Calculated properties

the reaction Ru(EtCp)2* + O* → Ru(cyclo[C(CH2CH3)CCHCHCH])(EtCp)* + OH* on Ru(10-15) precovered with 5.9 O per nm², 1.69 nm² cell
functional: optB88-vdW//rev-vdW-DF2
remark: the same calculation in rev-vdW-DF2 missed its lab check on clean surfaces' barriers; the search may have missed a lower arrangement of the layer; the clean surface's cell may differ in width
difference in gas-referenced transition-state energy between the covered and clean surfaces (covered − clean): 1.72 eV